Computed values

formula, system, method, nearest Mo neighbor distance of the N solute [Å], atoms-in-molecules (AIM) charge of the N solute atom [e], atomic volume of the N solute (Voronoi) [Å^3]
N at the Σ13 (431)[-111] symmetric tilt grain boundary in bcc Mo, "most stable site, one solute atom per 1.01 nm²", r2SCAN meta-GGA, 2.09, -1.52, 10.4